Cu2AgCo (space group P3m1, #156), substitutional iron on the cobalt site, 25% Fe substitution / LDA / D(E) averaged from about 0.4 eV below to about 0.4 eV above EF 0.724 states/eV per atom / spin polarisation near the Fermi level -50.96 % / net μ_spin per cell 7.829 μB / highest spin moment of any atom 2.735 μB
Ti7C3N4 (space group R3m, #160), substitutional zirconium on the titanium site (site 6 of 7), 14.3% Zr substitution / PBEsol / D(E) averaged from about 0.4 eV below to about 0.4 eV above EF 0.306 states/eV per atom
MoW2NbSe8 (space group Pmm2, #25), neutral vacant selenium site (next to 2 Nb and 1 W), supercell size: 24 atoms / GFN1-xTB (tight binding) / D(E) averaged from about 0.4 eV below to about 0.4 eV above EF 0.253 states/eV per atom
MoTiGe2Si2 (space group C2, #5) / PBE / D(E) averaged from about 0.4 eV below to about 0.4 eV above EF 0.400 states/eV per atom
Pt4Pd2Ge3 (space group Amm2, #38) / MS2 / D(E) averaged from about 0.4 eV below to about 0.4 eV above EF 0.219 states/eV per atom
NbSeTe (space group P3m1, #156), neutral vacant selenium site (site 3 of 4), supercell size: 36 atoms / rev-vdW-DF2 / D(E) averaged from about 0.4 eV below to about 0.4 eV above EF 0.672 states/eV per atom
Pt2SSe2Te (space group P3m1, #156), substitutional arsenic on the sulfur site, substituted fraction x = 1/4 / LDA+SOC / D(E) averaged from about 0.4 eV below to about 0.4 eV above EF 0.288 states/eV per atom
A7 P (space group R-3m) / PBE+D3(BJ) / D(E) averaged from about 0.4 eV below to about 0.4 eV above EF 0.180 states/eV per atom
Ga3Co2ZnHf3 (space group P-6, #174) / revPBE / D(E) averaged from about 0.4 eV below to about 0.4 eV above EF 0.437 states/eV per atom
Al3Cu (space group C2/m, #12), neutral aluminum-on-copper antisite defect, supercell size: 48 atoms / PBEsol / D(E) averaged from about 0.4 eV below to about 0.4 eV above EF 0.333 states/eV per atom
ordered Ta0.5Nb0.5Ru3 (space group P4/mmm, #123), neutral ruthenium-on-tantalum antisite defect, supercell size: 32 atoms / LDA / D(E) averaged from about 0.4 eV below to about 0.4 eV above EF 1.018 states/eV per atom
fcc Au, neutral monovacancy, supercell size: 27 atoms / PBE (remark: doubtful: the k-mesh, or the interpolation on it, may be too coarse) / D(E) averaged from about 0.4 eV below to about 0.4 eV above EF 0.235 states/eV per atom
GeSi3C3Sn (space group P3m1, #156), neutral vacant carbon site (site 1 of 3), supercell size: 32 atoms / PBE / D(E) averaged from about 0.4 eV below to about 0.4 eV above EF 0.123 states/eV per atom
C2Si3 (space group Cm, #8), substitutional boron on the silicon site (site 2 of 6), 8.33% B substitution / PBEsol+D3(BJ) / D(E) averaged from about 0.4 eV below to about 0.4 eV above EF 0.035 states/eV per atom
Ni3Co3FePt (space group P4mm, #99), substitutional copper on the cobalt site (next to 4 Co, 4 Fe and 4 Ni), 16.7% Cu doping, -1.5% biaxial strain in the (001) plane / PW91 / D(E) averaged from about 0.4 eV below to about 0.4 eV above EF 1.084 states/eV per atom / spin polarisation near the Fermi level -51.32 % / net μ_spin per cell 18.04 μB / highest spin moment of any atom 2.764 μB
orthorhombic TiNiSi (space group Pnma), Ga substituting for Si, 25% Ga / PBEsol / D(E) averaged from about 0.4 eV below to about 0.4 eV above EF 0.637 states/eV per atom
Se (space group Pm-3m) / r2SCAN / D(E) averaged from about 0.4 eV below to about 0.4 eV above EF 0.502 states/eV per atom
KCu4Se3 (space group P4/mmm), Cs substituting for K, 1 in 4 / r2SCAN / D(E) averaged from about 0.4 eV below to about 0.4 eV above EF 0.485 states/eV per atom
SnWTe4 (space group P-6m2), Sb substituting for Te (next to 3 W), 6.25% Sb / r2SCAN / D(E) averaged from about 0.4 eV below to about 0.4 eV above EF 0.471 states/eV per atom
Ni3Co4Fe7 (space group P4/mmm, #123), substitutional copper on the iron site (site 3 of 4), 7.14% Cu substitution / r2SCAN / D(E) averaged from about 0.4 eV below to about 0.4 eV above EF 0.695 states/eV per atom / spin polarisation near the Fermi level -61.23 % / net μ_spin per cell 57.44 μB / highest spin moment of any atom 3.081 μB
CoFe7 (space group Im-3m, #229), substitutional nickel on the cobalt site, substituted fraction x = 1/4 / LDA / D(E) averaged from about 0.4 eV below to about 0.4 eV above EF 1.128 states/eV per atom / spin polarisation near the Fermi level 7.42 % / net μ_spin per cell 64.15 μB / highest spin moment of any atom 2.168 μB
sudovikovite (PtSe2), substitutional phosphorus on the selenium site, 8.33% P substitution / r2SCAN+D3(BJ) (remark: doubtful: the average over energy may be far from the value at the Fermi level itself, and can even change the other way) / D(E) averaged from about 0.4 eV below to about 0.4 eV above EF 0.184 states/eV per atom
TiScC2 (space group R-3m, #166), substitutional hafnium on the scandium site, 25% Hf substitution / WC / D(E) averaged from about 0.4 eV below to about 0.4 eV above EF 0.348 states/eV per atom
PdPb2 (space group I4/mcm), Pt substituting for Pd, 12.5% Pt / SCAN / D(E) averaged from about 0.4 eV below to about 0.4 eV above EF 0.445 states/eV per atom
NaAlSi (space group P4/nmm) / LDA / D(E) averaged from about 0.4 eV below to about 0.4 eV above EF 0.157 states/eV per atom
bcc W / PBE / D(E) averaged from about 0.4 eV below to about 0.4 eV above EF 0.481 states/eV per atom
NiPdPtFe3 (space group Amm2, #38), substitutional ruthenium on the iron site (next to 4 Fe, 2 Ni, 2 Pd and 4 Pt), substituted fraction x = 1/18 / PBEsol / D(E) averaged from about 0.4 eV below to about 0.4 eV above EF 0.791 states/eV per atom / spin polarisation near the Fermi level -31.57 % / net μ_spin per cell 56.03 μB / highest spin moment of any atom 2.893 μB
TaWSe2Te2 (space group P3m1, #156), substitutional antimony on the selenium site (next to 3 W), substituted fraction x = 1/8 / optB88-vdW (remark: doubtful) / D(E) averaged from about 0.4 eV below to about 0.4 eV above EF 0.501 states/eV per atom
AlNbHfC (space group P-3m1, #164), substitutional nitrogen on the carbon site (next to 6 Hf), substituted fraction x = 1/8 / r2SCAN / D(E) averaged from about 0.4 eV below to about 0.4 eV above EF 0.322 states/eV per atom
Sn2NaAs2 (space group R-3m, #166), substitutional silicon on the arsenic site, substituted fraction x = 1/14 / LDA / D(E) averaged from about 0.4 eV below to about 0.4 eV above EF 0.308 states/eV per atom
Zr (space group Cmcm, #63) / PBEsol / D(E) averaged from about 0.4 eV below to about 0.4 eV above EF 1.129 states/eV per atom
NbVN2 (space group P-6) / PBE / D(E) averaged from about 0.4 eV below to about 0.4 eV above EF 0.237 states/eV per atom